Calculated properties

r2SCAN gives an O atom (bonded to 3 In at 2.04 to 2.21 Å) in In-Ga-O in the amorphous phase (In:Ga at. ratio 3:1) (defect-free quenched configuration #5) (remark: such values missed their lab check; a learned potential made the glass; the sign means little, as η is near 1) an oxygen-17 quadrupolar coupling C_Q of -4.34 MHz and an EFG asymmetry parameter η of 0.90.
LAK on r2SCAN geometries predicts that an O atom (bonded to 2 In and 1 Ga; 2.57 Å from the defect) at interstitial H (charge -1; as H on metal; nearest metals In at 1.9 Å, In at 2.0 Å, Zn at 2.5 Å, In at 3.0 Å and In at 3.6 Å) in amorphous indium gallium zinc oxide with an atomic ratio of In:Ga:Zn = 10:1:1 (remark: such values missed their lab check; a learned potential made the glass; usually not the lowest form at this charge) has an oxygen-17 quadrupolar coupling C_Q of 4.56 MHz.
r2SCAN gives an O atom (bonded to 2 In and 1 Ga; 3.61 Å from the defect) at interstitial H (charge +1; as a hydroxyl; nearest metals Ga at 2.4 Å, Ga at 2.4 Å, In at 2.8 Å, In at 2.9 Å and Ga at 3.0 Å) in In-Ga-O in the amorphous phase (In:Ga at. ratio 1:1) (remark: such values missed their lab check; a learned potential made the glass; includes a lasting rearrangement of the glass) an oxygen-17 quadrupolar coupling C_Q of 6.34 MHz and an EFG asymmetry parameter η of 0.20.
r2SCAN gives an O atom (bonded to 3 In and 1 Zn; 2.66 Å from the defect) at an O vacancy holding one H (charge +1; as H on metal; the missing O was bonded to 3 In; nearest metals In at 2.1 Å, In at 2.2 Å, In at 2.5 Å, Zn at 3.1 Å and Zn at 3.1 Å) in In-Zn-O in the amorphous phase (In:Zn at. ratio 2:1) (remark: such values missed their lab check; a learned potential made the glass) an oxygen-17 quadrupolar coupling C_Q of 1.23 MHz and an EFG asymmetry parameter η of 0.84.
r2SCAN gives an O atom (bonded to 2 In and 2 Zn at 1.96 to 2.16 Å) in In-Zn-O in the amorphous phase (In:Zn at. ratio 1:2) (defect-free quenched configuration #4) (remark: such values missed their lab check; a learned potential made the glass) an oxygen-17 quadrupolar coupling C_Q of 0.76 MHz and an EFG asymmetry parameter η of 0.75.
HSE06 on r2SCAN geometries gives an O atom (bonded to 1 In, 1 Ga and 1 Zn; 2.84 Å from the defect) at interstitial H (charge -1; as H on metal; nearest metals In at 1.7 Å, Zn at 2.7 Å, Zn at 2.9 Å, Ga at 3.3 Å and Ga at 3.8 Å) in amorphous indium gallium zinc oxide with an atomic ratio of In:Ga:Zn = 2:3:1 (remark: such values missed their lab check; a learned potential made the glass; usually not the lowest form at this charge; includes a lasting rearrangement of the glass) an oxygen-17 quadrupolar coupling C_Q of 4.69 MHz.
HSE06 on r2SCAN geometries gives an O atom (bonded to 3 Ga; 3.23 Å from the defect) at interstitial H (charge -1; as a hydroxyl; nearest metals In at 2.5 Å, Ga at 2.6 Å, Ga at 2.6 Å, In at 3.0 Å and Ga at 3.2 Å) in In-Ga-O in the amorphous phase (In:Ga at. ratio 1:5) (remark: such values missed their lab check; a learned potential made the glass; metals trap two of the electrons, and in HSE06 such forms are almost never as stable as charge +1) an oxygen-17 quadrupolar coupling C_Q of 5.96 MHz.
LAK on r2SCAN geometries gives an O atom (bonded to 1 In and 2 Ga; 3.33 Å from the defect) at an O vacancy with one H 2.6 Å away (charge -1; as H on metal; the missing O was bonded to 1 Ga and 3 Zn; the metals nearest to the vacant site are Ga at 1.5 Å, Zn at 1.7 Å, Zn at 1.8 Å, Zn at 3.0 Å and Ga at 3.3 Å) in amorphous indium gallium zinc oxide with an atomic ratio of In:Ga:Zn = 1:3:2 (remark: such values missed their lab check; a learned potential made the glass; metals trap two of the electrons, and in HSE06 such forms are almost never as stable as charge +1) an oxygen-17 quadrupolar coupling C_Q of 4.05 MHz.
HSE06 on r2SCAN geometries predicts that an O atom (bonded to 1 Ga and 2 Zn; to 1 Ga and 3 Zn without the defect; 2.72 Å from the defect) at an O vacancy holding one H (charge -1; as H on metal; the missing O was bonded to 1 Ga and 3 Zn; nearest metals Zn at 1.7 Å, Ga at 1.8 Å, Zn at 2.1 Å, Zn at 2.1 Å and Ga at 3.4 Å) in amorphous indium gallium zinc oxide with an atomic ratio of In:Ga:Zn = 1:3:6 (remark: such values missed their lab check; a learned potential made the glass; it may ionize in a larger cell; metals trap two of the electrons, and in HSE06 such forms are almost never as stable as charge +1; the sign means little, as η is near 1) has an oxygen-17 quadrupolar coupling C_Q of -2.69 MHz.
LAK on r2SCAN geometries gives an O atom (bonded to 2 In, 1 Ga and 1 Zn; to 2 In and 1 Ga without the defect; 2.91 Å from the defect) at interstitial H (charge +1; as a hydroxyl; nearest metals Zn at 2.6 Å, In at 2.6 Å, In at 2.7 Å, Zn at 2.9 Å and Ga at 3.2 Å) in amorphous InGaZnO4 quenched at 270 K/ps (remark: such values missed their lab check; a learned potential made the glass; includes a lasting rearrangement of the glass) an oxygen-17 quadrupolar coupling C_Q of -2.85 MHz.
HSE06 on r2SCAN geometries predicts that an O atom (bonded to 1 In and 2 Zn; 2.68 Å from the defect) at an O vacancy (charge +2; the missing O was bonded to 4 In; nearest metals In at 1.7 Å, In at 2.5 Å, In at 2.7 Å, In at 2.7 Å and Zn at 3.5 Å) in amorphous In-Zn oxide (In:Zn = 1:1) (remark: such values missed their lab check; a learned potential made the glass; the structure isn't a minimum in HSE06) has an oxygen-17 quadrupolar coupling C_Q of 2.04 MHz.
HSE06 on r2SCAN geometries predicts that an O atom (bonded to 2 In and 1 Zn at 1.91 to 2.07 Å) in amorphous indium gallium zinc oxide with an atomic ratio of In:Ga:Zn = 1:2:1 (defect-free quenched configuration #6) (remark: such values missed their lab check; a learned potential made the glass) has an oxygen-17 quadrupolar coupling C_Q of 4.41 MHz.
r2SCAN predicts that an O atom (bonded to 3 Ga at 1.84 to 2.13 Å) (the higher in coupling of 2 such) in amorphous-phase Ga2O3 (defect-free quenched configuration #7) (remark: such values missed their lab check; a learned potential made the glass) has an oxygen-17 quadrupolar coupling C_Q of 5.11 MHz and an EFG asymmetry parameter η of 0.30.
r2SCAN predicts that an O atom (bonded to 3 In and 1 Zn; 3.99 Å from the defect) at an O vacancy holding two H (charge +2; as one H on metal and a hydroxyl; the missing O was bonded to 1 In and 2 Zn; nearest metals Zn at 1.9 Å, Zn at 2.0 Å, In at 2.1 Å, In at 3.3 Å and Ga at 3.4 Å) in amorphous indium gallium zinc oxide with an atomic ratio of In:Ga:Zn = 3:1:2 (remark: such values missed their lab check; a learned potential made the glass) has an oxygen-17 quadrupolar coupling C_Q of 0.86 MHz and an EFG asymmetry parameter η of 0.87.
HSE06 on r2SCAN geometries gives an O atom (bonded to 3 Ga; 3.15 Å from the defect) at an O vacancy (charge 0; the missing O was bonded to 2 In and 1 Ga; nearest metals In at 1.8 Å, Ga at 1.8 Å, In at 2.5 Å, Ga at 3.6 Å and Ga at 3.6 Å) in amorphous In-Ga oxide (In:Ga = 1:2) (remark: such values missed their lab check; a learned potential made the glass) an oxygen-17 quadrupolar coupling C_Q of 5.02 MHz.
r2SCAN gives an O atom (bonded to 2 Ga and 1 Zn; 2.87 Å from the defect) at an O vacancy (charge 0; the missing O was bonded to 2 Ga and 1 Zn; nearest metals Ga at 1.5 Å, Ga at 1.5 Å, Zn at 2.3 Å, Ga at 2.9 Å and Ga at 3.3 Å) in amorphous Ga-Zn oxide (Ga:Zn = 2:1) (remark: such values missed their lab check; a learned potential made the glass) an oxygen-17 quadrupolar coupling C_Q of 5.17 MHz and an EFG asymmetry parameter η of 0.07.
HSE06 on r2SCAN geometries gives an O atom (bonded to 2 Ga and 1 Zn at 1.83 to 1.93 Å) in amorphous Ga-Zn oxide (Ga:Zn = 5:1) (defect-free, quenched sample 4) (remark: such values missed their lab check; a learned potential made the glass) an oxygen-17 quadrupolar coupling C_Q of 4.97 MHz.
HSE06 on r2SCAN geometries gives an O atom (neighbours Ga at 1.83 Å (which has 4 O), In at 2.14 Å (7 O), In at 2.33 Å (5 O); H at 2.24 Å; 2.24 Å from the defect) at an O vacancy holding one H (charge -1; as H on metal; the missing O was bonded to 2 In and 1 Ga; nearest metals Ga at 1.6 Å, In at 1.9 Å, In at 2.4 Å, In at 3.1 Å and Ga at 3.1 Å) in amorphous In-Ga oxide (In:Ga = 2:1) (remark: such values missed their lab check; a learned potential made the glass; metals trap two of the electrons, and in HSE06 such forms are almost never as stable as charge +1) an oxygen-17 quadrupolar coupling C_Q of 3.30 MHz and an EFG asymmetry parameter η of 0.83.
HSE06 on r2SCAN geometries predicts that an O atom (bonded to 3 In and 1 Zn; 2.65 Å from the defect) at an O vacancy holding one H (charge +1; as H on metal; the missing O was bonded to 2 In, 1 Ga and 1 Zn; nearest metals Ga at 1.8 Å, Zn at 2.3 Å, In at 2.6 Å, In at 2.9 Å and In at 3.1 Å) in amorphous indium gallium zinc oxide with an atomic ratio of In:Ga:Zn = 3:1:1 (remark: such values missed their lab check; a learned potential made the glass) has an oxygen-17 quadrupolar coupling C_Q of 3.32 MHz.
LAK on r2SCAN geometries gives an O atom (bonded to 4 Zn; 3.78 Å from the defect) at an O vacancy holding one H (charge -1; as H on metal; the missing O was bonded to 1 Ga and 2 Zn; nearest metals Ga at 1.5 Å, Zn at 1.5 Å, Zn at 1.9 Å, Zn at 3.1 Å and Zn at 3.2 Å) in amorphous Ga-Zn oxide (Ga:Zn = 1:5) (remark: such values missed their lab check; a learned potential made the glass; it may ionize in a larger cell; metals trap two of the electrons, and in HSE06 such forms are almost never as stable as charge +1) an oxygen-17 quadrupolar coupling C_Q of 1.94 MHz.
HSE06 on r2SCAN geometries predicts that an O atom (bonded to 2 Ga and 2 Zn; 3.67 Å from the defect) at an O vacancy (charge 0; the missing O was bonded to 3 Ga and 1 Zn; nearest metals Ga at 1.4 Å, Ga at 1.8 Å, Ga at 2.4 Å, Zn at 2.5 Å and Ga at 3.7 Å) in amorphous indium gallium zinc oxide with an atomic ratio of In:Ga:Zn = 1:4:1 (remark: such values missed their lab check; a learned potential made the glass) has an oxygen-17 quadrupolar coupling C_Q of -2.29 MHz.
r2SCAN gives an O atom (bonded to 2 In and 2 Zn; 2.68 Å from the defect) at interstitial H (charge +1; as a hydroxyl; nearest metals Zn at 2.2 Å, Zn at 2.3 Å, Zn at 2.4 Å, Zn at 2.5 Å and Zn at 2.6 Å) in amorphous In-Zn oxide (In:Zn = 1:5) (remark: such values missed their lab check; a learned potential made the glass) an oxygen-17 quadrupolar coupling C_Q of -2.86 MHz and an EFG asymmetry parameter η of 0.84.
HSE06 on r2SCAN geometries predicts that an O atom (bonded to 1 Ga and 3 Zn at 1.88 to 2.05 Å) in Ga-Zn-O in the amorphous phase (Ga:Zn at. ratio 1:2) (defect-free quenched configuration #4) (remark: such values missed their lab check; a learned potential made the glass) has an oxygen-17 quadrupolar coupling C_Q of 1.80 MHz.
HSE06 on r2SCAN geometries predicts that an O atom (bonded to 1 In, 1 Ga and 1 Zn at 1.92 to 2.13 Å) in amorphous indium gallium zinc oxide with an atomic ratio of In:Ga:Zn = 2:1:3 (defect-free quenched configuration #5) (remark: such values missed their lab check; a learned potential made the glass) has an oxygen-17 quadrupolar coupling C_Q of 4.48 MHz.